Calculated properties

[hybrid DFT (HSE06)] Ba2Au2BiAs [P-6m2]: bandgap calculated with spin–orbit coupling (SOC) = 0.00 eV
[DFT (r2SCAN)] La5Pt6In11 [Cmmm]: bandgap calculated with spin–orbit coupling (SOC) = 0.00 eV